{"compound": "Cl-doped amorphous Ga-Zn-O (one Cl_O, Ga:Zn = 1:5)", "system": "where the host O had one 1.84 Å bond to Ga and three bonds to Zn of 1.96, 2.06 and 2.15 Å", "method": "r²SCAN", "remark": "a learned potential made the glass; not checked against measurements; one site in one model", "energy of the oxygen vacancy filling reaction with half a molecule of Cl2 (defect charge 0 unfilled and +1 filled, Fermi level at the conduction band minimum, negative if favoured) [eV]": -2.08, "energy of the oxygen vacancy filling reaction with half a molecule of Cl2 (defect charge +2 unfilled and +1 filled, Fermi level at the conduction band minimum, negative if favoured) [eV]": -3.16}
{"compound": "nitrogen substituting for oxygen in amorphous indium gallium zinc oxide (In:Ga:Zn = 1:3:2)", "system": "where the host O had bonds of 1.84 Å to Ga, 1.88 Å to Zn and 2.22 Å to In", "method": "DD-PBE0", "remark": "a learned potential made the glass; not checked against measurements, and a related check on crystals missed; one site in one model", "energy of the oxygen vacancy filling reaction with half a molecule of N2 (defect charge 0 unfilled and -1 filled, Fermi level at the conduction band minimum, negative if favoured) [eV]": -1.10, "energy of the oxygen vacancy filling reaction with half a molecule of N2 (defect charge +2 unfilled and -1 filled, Fermi level at the conduction band minimum, negative if favoured) [eV]": -2.84}
{"compound": "N on O's site in amorphous In-Zn oxide (In:Zn = 5:1)", "system": "at an O site originally bonded to Zn at 2.04 Å, In at 2.27 Å, In at 2.32 Å, In at 2.43 Å, In at 2.53 Å", "method": "DD-PBE0", "remark": "a learned potential made the glass; not checked against measurements, and a related check on crystals missed; one site in one model", "energy of the oxygen vacancy filling reaction with half a molecule of N2 (defect charge +2 unfilled and -1 filled, Fermi level at the conduction band minimum, negative if favoured) [eV]": 0.91}
{"compound": "nitrogen substituting for oxygen in amorphous indium gallium zinc oxide (In:Ga:Zn = 2:1:3)", "system": "original O-site coordination: 1 Ga + 2 Zn at 1.78, 1.88 and 1.97 Å, respectively", "method": "DD-PBE0", "remark": "a learned potential made the glass; not checked against measurements, and a related check on crystals missed; one site in one model", "energy of the oxygen vacancy filling reaction with half a molecule of N2 (defect charge 0 unfilled and -1 filled, Fermi level at the conduction band minimum, negative if favoured) [eV]": 0.66, "energy of the oxygen vacancy filling reaction with half a molecule of N2 (defect charge +2 unfilled and -1 filled, Fermi level at the conduction band minimum, negative if favoured) [eV]": -0.31}
{"compound": "low-density amorphous InGaZnO4 (5.53 g/cm³) with one O atom replaced by Cl", "system": "in place of an O atom that had two Ga neighbors at 1.81 and 1.90 Å and one In neighbor at 2.14 Å", "method": "HISS", "remark": "a learned potential made the glass; not checked against measurements; one site in one model", "energy of the oxygen vacancy filling reaction with half a molecule of Cl2 (defect charge 0 unfilled and +1 filled, Fermi level at the conduction band minimum, negative if favoured) [eV]": -1.76, "energy of the oxygen vacancy filling reaction with half a molecule of Cl2 (defect charge +2 unfilled and +1 filled, Fermi level at the conduction band minimum, negative if favoured) [eV]": -1.97}
{"compound": "F on O's site in amorphous In-Ga-Zn oxide (In:Ga:Zn = 3:1:1)", "system": "at an O site originally bonded to In at 2.12 Å, In at 2.24 Å, In at 2.34 Å, In at 2.37 Å", "method": "HISS", "remark": "a learned potential made the glass; not checked against measurements; one site in one model; a lower form of another sort isn't counted", "energy of the oxygen vacancy filling reaction with half a molecule of F2 (defect charge 0 unfilled and +1 filled, Fermi level at the conduction band minimum, negative if favoured) [eV]": -4.68, "energy of the oxygen vacancy filling reaction with half a molecule of F2 (defect charge +2 unfilled and +1 filled, Fermi level at the conduction band minimum, negative if favoured) [eV]": -4.08}
{"compound": "F-doped amorphous Ga-Zn-O (one F_O, Ga:Zn = 2:1)", "system": "in place of an O atom that had two Ga neighbors at 1.81 and 1.88 Å and one Zn neighbor at 1.99 Å", "method": "HSE06", "remark": "a learned potential made the glass; not checked against measurements; one site in one model", "energy of the oxygen vacancy filling reaction with half a molecule of F2 (defect charge 0 unfilled and +1 filled, Fermi level at the conduction band minimum, negative if favoured) [eV]": -3.53, "energy of the oxygen vacancy filling reaction with half a molecule of F2 (defect charge +2 unfilled and +1 filled, Fermi level at the conduction band minimum, negative if favoured) [eV]": -3.71}
{"compound": "fluorine substituting for oxygen in amorphous indium gallium zinc oxide (In:Ga:Zn = 2:1:2)", "system": "original O-site coordination: 1 Zn + 2 In at 1.98, 2.08 and 2.09 Å, respectively", "method": "HISS", "remark": "a learned potential made the glass; not checked against measurements; one site in one model", "energy of the oxygen vacancy filling reaction with half a molecule of F2 (defect charge 0 unfilled and +1 filled, Fermi level at the conduction band minimum, negative if favoured) [eV]": -4.57, "energy of the oxygen vacancy filling reaction with half a molecule of F2 (defect charge +2 unfilled and +1 filled, Fermi level at the conduction band minimum, negative if favoured) [eV]": -5.24}
{"compound": "N-doped amorphous In-Zn-O (one N_O, In:Zn = 1:2)", "system": "O site, d(Zn–O) = 1.86, 1.90, 1.90 Å in the defect-free cell", "method": "r²SCAN", "remark": "a learned potential made the glass; not checked against measurements, and a related check on crystals missed; one site in one model", "energy of the oxygen vacancy filling reaction with half a molecule of N2 (defect charge 0 unfilled and -1 filled, Fermi level at the conduction band minimum, negative if favoured) [eV]": 1.35, "energy of the oxygen vacancy filling reaction with half a molecule of N2 (defect charge +2 unfilled and -1 filled, Fermi level at the conduction band minimum, negative if favoured) [eV]": 1.34}
{"compound": "nitrogen substituting for oxygen in amorphous indium gallium zinc oxide (In:Ga:Zn = 3:2:1)", "system": "first coordination shell of the O site before defect formation: Ga 1.89 Å, Zn 1.94 Å, In 2.18 Å, In 2.49 Å", "method": "HSE06", "remark": "a learned potential made the glass; not checked against measurements, and a related check on crystals missed; one site in one model", "energy of the oxygen vacancy filling reaction with half a molecule of N2 (defect charge 0 unfilled and -1 filled, Fermi level at the conduction band minimum, negative if favoured) [eV]": -0.03, "energy of the oxygen vacancy filling reaction with half a molecule of N2 (defect charge +2 unfilled and -1 filled, Fermi level at the conduction band minimum, negative if favoured) [eV]": -0.08}
{"compound": "N-doped amorphous Ga-Zn-O (one N_O, Ga:Zn = 1:2)", "system": "where the host O had one 1.85 Å bond to Ga and three bonds to Zn of 1.97, 2.02 and 2.12 Å", "method": "HISS", "remark": "a learned potential made the glass; not checked against measurements, and a related check on crystals missed; one site in one model", "energy of the oxygen vacancy filling reaction with half a molecule of N2 (defect charge 0 unfilled and -1 filled, Fermi level at the conduction band minimum, negative if favoured) [eV]": -0.10, "energy of the oxygen vacancy filling reaction with half a molecule of N2 (defect charge +2 unfilled and -1 filled, Fermi level at the conduction band minimum, negative if favoured) [eV]": -1.53}
{"compound": "N-doped amorphous In-Zn-O (one N_O, In:Zn = 1:3)", "system": "per-site values, averaged", "method": "HISS", "remark": "a learned potential made the glass; not checked against measurements, and a related check on crystals missed; the sites that gave a value needn't be typical", "energy of the oxygen vacancy filling reaction with half a molecule of N2 (defect charge 0 unfilled and -1 filled, Fermi level at the conduction band minimum, negative if favoured) [eV]": -0.08, "energy of the oxygen vacancy filling reaction with half a molecule of N2 (defect charge +2 unfilled and -1 filled, Fermi level at the conduction band minimum, negative if favoured) [eV]": -0.30}
{"compound": "N-doped amorphous In-Ga-O (one N_O, In:Ga = 1:1)", "system": "where the host O had one 2.02 Å bond to Ga and three bonds to In of 2.09, 2.17 and 2.33 Å", "method": "HSE06 (relaxed in HSE06)", "remark": "a learned potential made the glass; not checked against measurements, and a related check on crystals missed; one site in one model", "energy of the oxygen vacancy filling reaction with half a molecule of N2 (defect charge 0 unfilled and -1 filled, Fermi level at the conduction band minimum, negative if favoured) [eV]": -0.16, "energy of the oxygen vacancy filling reaction with half a molecule of N2 (defect charge +2 unfilled and -1 filled, Fermi level at the conduction band minimum, negative if favoured) [eV]": -1.72}
{"compound": "fluorine substituting for oxygen in amorphous indium gallium zinc oxide (In:Ga:Zn = 4:2:3)", "system": "O site, d(In–O) = 2.05, 2.10, 2.11 Å in the defect-free cell", "method": "HISS", "remark": "a learned potential made the glass; not checked against measurements; one site in one model", "energy of the oxygen vacancy filling reaction with half a molecule of F2 (defect charge 0 unfilled and +1 filled, Fermi level at the conduction band minimum, negative if favoured) [eV]": -4.24, "energy of the oxygen vacancy filling reaction with half a molecule of F2 (defect charge +2 unfilled and +1 filled, Fermi level at the conduction band minimum, negative if favoured) [eV]": -5.56}
{"compound": "fluorine substituting for oxygen in amorphous indium gallium zinc oxide (In:Ga:Zn = 3:1:2)", "system": "O site, d(In–O) = 2.07, 2.13, 2.15 Å in the defect-free cell", "method": "HSE06", "remark": "a learned potential made the glass; not checked against measurements; one site in one model", "energy of the oxygen vacancy filling reaction with half a molecule of F2 (defect charge 0 unfilled and +1 filled, Fermi level at the conduction band minimum, negative if favoured) [eV]": -5.18, "energy of the oxygen vacancy filling reaction with half a molecule of F2 (defect charge +2 unfilled and +1 filled, Fermi level at the conduction band minimum, negative if favoured) [eV]": -4.15}
{"compound": "F-doped amorphous In-Ga-O (one F_O, In:Ga = 2:1)", "system": "site: O, original bond lengths: O–Ga 1.92 and 1.93 Å, O–In 2.12 and 2.17 Å", "method": "HISS", "remark": "a learned potential made the glass; not checked against measurements; one site in one model", "energy of the oxygen vacancy filling reaction with half a molecule of F2 (defect charge 0 unfilled and +1 filled, Fermi level at the conduction band minimum, negative if favoured) [eV]": -5.00, "energy of the oxygen vacancy filling reaction with half a molecule of F2 (defect charge +2 unfilled and +1 filled, Fermi level at the conduction band minimum, negative if favoured) [eV]": -5.03}
{"compound": "N on O's site in amorphous In-Ga-Zn oxide (In:Ga:Zn = 1:4:1)", "system": "mean over sites", "method": "HISS", "remark": "a learned potential made the glass; not checked against measurements, and a related check on crystals missed", "energy of the oxygen vacancy filling reaction with half a molecule of N2 (defect charge 0 unfilled and -1 filled, Fermi level at the conduction band minimum, negative if favoured) [eV]": -0.87, "energy of the oxygen vacancy filling reaction with half a molecule of N2 (defect charge +2 unfilled and -1 filled, Fermi level at the conduction band minimum, negative if favoured) [eV]": -2.07}
{"compound": "N-doped amorphous In-Ga-O (one N_O, In:Ga = 1:2)", "system": "at the oxygen position bound to gallium at 1.90, 1.90 and 1.97 Å and to indium at 2.54 Å before defect formation", "method": "DD-PBE0", "remark": "a learned potential made the glass; not checked against measurements, and a related check on crystals missed; one site in one model", "energy of the oxygen vacancy filling reaction with half a molecule of N2 (defect charge 0 unfilled and -1 filled, Fermi level at the conduction band minimum, negative if favoured) [eV]": -2.19, "energy of the oxygen vacancy filling reaction with half a molecule of N2 (defect charge +2 unfilled and -1 filled, Fermi level at the conduction band minimum, negative if favoured) [eV]": -3.07}
{"compound": "Cl_O in a-In2O3", "system": "per-site values, averaged", "method": "DD-PBE0", "remark": "a learned potential made the glass; not checked against measurements; the sites that gave a value needn't be typical", "energy of the oxygen vacancy filling reaction with half a molecule of Cl2 (defect charge 0 unfilled and +1 filled, Fermi level at the conduction band minimum, negative if favoured) [eV]": -1.36, "energy of the oxygen vacancy filling reaction with half a molecule of Cl2 (defect charge +2 unfilled and +1 filled, Fermi level at the conduction band minimum, negative if favoured) [eV]": -1.20}
{"compound": "fluorine substituting for oxygen in amorphous indium gallium zinc oxide (In:Ga:Zn = 5:1:6)", "system": "O site, d(In–O) = 2.14, 2.20, 2.21 Å in the defect-free cell", "method": "HSE06 (relaxed in HSE06)", "remark": "a learned potential made the glass; not checked against measurements; one site in one model", "energy of the oxygen vacancy filling reaction with half a molecule of F2 (defect charge 0 unfilled and +1 filled, Fermi level at the conduction band minimum, negative if favoured) [eV]": -4.24, "energy of the oxygen vacancy filling reaction with half a molecule of F2 (defect charge +2 unfilled and +1 filled, Fermi level at the conduction band minimum, negative if favoured) [eV]": -3.98}
{"compound": "nitrogen substituting for oxygen in amorphous indium gallium zinc oxide (In:Ga:Zn = 4:1:1)", "system": "first coordination shell of the O site before defect formation: Ga 2.00 Å, Zn 2.07 Å, In 2.27 Å, In 2.30 Å", "method": "r²SCAN", "remark": "a learned potential made the glass; not checked against measurements, and a related check on crystals missed; one site in one model", "energy of the oxygen vacancy filling reaction with half a molecule of N2 (defect charge +2 unfilled and -1 filled, Fermi level at the conduction band minimum, negative if favoured) [eV]": 2.82}
{"compound": "Cl on O's site in amorphous Ga2O3", "system": "at an O site originally bonded to Ga at 1.79 Å, Ga at 1.86 Å, Ga at 1.98 Å", "method": "HISS", "remark": "a learned potential made the glass; not checked against measurements; one site in one model", "energy of the oxygen vacancy filling reaction with half a molecule of Cl2 (defect charge 0 unfilled and +1 filled, Fermi level at the conduction band minimum, negative if favoured) [eV]": -0.05, "energy of the oxygen vacancy filling reaction with half a molecule of Cl2 (defect charge +2 unfilled and +1 filled, Fermi level at the conduction band minimum, negative if favoured) [eV]": -3.35}
{"compound": "F on O's site in amorphous In-Ga oxide (In:Ga = 1:5)", "system": "at an O site originally bonded to Ga at 1.85 Å, Ga at 1.86 Å, In at 2.18 Å", "method": "r²SCAN", "remark": "a learned potential made the glass; not checked against measurements; one site in one model", "energy of the oxygen vacancy filling reaction with half a molecule of F2 (defect charge 0 unfilled and +1 filled, Fermi level at the conduction band minimum, negative if favoured) [eV]": -4.34, "energy of the oxygen vacancy filling reaction with half a molecule of F2 (defect charge +2 unfilled and +1 filled, Fermi level at the conduction band minimum, negative if favoured) [eV]": -5.56}
{"compound": "F on O's site in amorphous In-Ga-Zn oxide (In:Ga:Zn = 1:1:4)", "system": "at an O site originally bonded to Zn at 1.87 Å, Zn at 1.92 Å, Zn at 1.93 Å, In at 2.24 Å", "method": "r²SCAN", "remark": "a learned potential made the glass; not checked against measurements; one site in one model", "energy of the oxygen vacancy filling reaction with half a molecule of F2 (defect charge 0 unfilled and +1 filled, Fermi level at the conduction band minimum, negative if favoured) [eV]": -4.05, "energy of the oxygen vacancy filling reaction with half a molecule of F2 (defect charge +2 unfilled and +1 filled, Fermi level at the conduction band minimum, negative if favoured) [eV]": -4.50}
{"compound": "N on O's site in amorphous In-Ga-Zn oxide (In:Ga:Zn = 1:1:2)", "system": "at an O site originally bonded to Zn at 1.92 Å, Zn at 1.95 Å, In at 2.11 Å", "method": "HSE06", "remark": "a learned potential made the glass; not checked against measurements, and a related check on crystals missed; one site in one model", "energy of the oxygen vacancy filling reaction with half a molecule of N2 (defect charge 0 unfilled and -1 filled, Fermi level at the conduction band minimum, negative if favoured) [eV]": 0.83, "energy of the oxygen vacancy filling reaction with half a molecule of N2 (defect charge +2 unfilled and -1 filled, Fermi level at the conduction band minimum, negative if favoured) [eV]": 0.55}
{"compound": "chlorine substituting for oxygen in amorphous indium gallium zinc oxide (In:Ga:Zn = 2:3:1)", "system": "site: O, original bond lengths: O–Ga 1.94 and 2.06 Å, O–In 2.23 and 2.37 Å", "method": "r²SCAN", "remark": "a learned potential made the glass; not checked against measurements; one site in one model", "energy of the oxygen vacancy filling reaction with half a molecule of Cl2 (defect charge 0 unfilled and +1 filled, Fermi level at the conduction band minimum, negative if favoured) [eV]": -2.44, "energy of the oxygen vacancy filling reaction with half a molecule of Cl2 (defect charge +2 unfilled and +1 filled, Fermi level at the conduction band minimum, negative if favoured) [eV]": -1.99}
{"compound": "fluorine substituting for oxygen in amorphous indium gallium zinc oxide (In:Ga:Zn = 10:1:1)", "system": "original O-site coordination: 1 Ga + 2 In at 1.84, 2.04 and 2.14 Å, respectively", "method": "r²SCAN", "remark": "a learned potential made the glass; not checked against measurements; one site in one model", "energy of the oxygen vacancy filling reaction with half a molecule of F2 (defect charge 0 unfilled and +1 filled, Fermi level at the conduction band minimum, negative if favoured) [eV]": -4.40, "energy of the oxygen vacancy filling reaction with half a molecule of F2 (defect charge +2 unfilled and +1 filled, Fermi level at the conduction band minimum, negative if favoured) [eV]": -4.00}
{"compound": "fluorine substituting for oxygen in amorphous indium gallium zinc oxide (In:Ga:Zn = 5:1:3)", "system": "original O-site coordination: 1 Ga + 2 Zn at 1.85, 1.94 and 1.95 Å, respectively", "method": "DD-PBE0", "remark": "a learned potential made the glass; not checked against measurements; one site in one model", "energy of the oxygen vacancy filling reaction with half a molecule of F2 (defect charge 0 unfilled and +1 filled, Fermi level at the conduction band minimum, negative if favoured) [eV]": -4.22, "energy of the oxygen vacancy filling reaction with half a molecule of F2 (defect charge +2 unfilled and +1 filled, Fermi level at the conduction band minimum, negative if favoured) [eV]": -4.61}
{"compound": "F-doped amorphous In-Zn-O (one F_O, In:Zn = 2:1)", "system": "original O-site coordination: 1 Zn + 2 In at 1.90, 2.05 and 2.08 Å, respectively", "method": "HISS", "remark": "a learned potential made the glass; not checked against measurements; one site in one model", "energy of the oxygen vacancy filling reaction with half a molecule of F2 (defect charge 0 unfilled and +1 filled, Fermi level at the conduction band minimum, negative if favoured) [eV]": -4.18, "energy of the oxygen vacancy filling reaction with half a molecule of F2 (defect charge +2 unfilled and +1 filled, Fermi level at the conduction band minimum, negative if favoured) [eV]": -4.34}
{"compound": "nitrogen substituting for oxygen in amorphous indium gallium zinc oxide (In:Ga:Zn = 2:1:1)", "system": "oxygen position formerly bound to two gallium atoms at 1.86 and 1.88 Å, zinc at 2.10 Å and indium at 2.14 Å", "method": "HISS", "remark": "a learned potential made the glass; not checked against measurements, and a related check on crystals missed; one site in one model", "energy of the oxygen vacancy filling reaction with half a molecule of N2 (defect charge 0 unfilled and -1 filled, Fermi level at the conduction band minimum, negative if favoured) [eV]": -1.32, "energy of the oxygen vacancy filling reaction with half a molecule of N2 (defect charge +2 unfilled and -1 filled, Fermi level at the conduction band minimum, negative if favoured) [eV]": -2.26}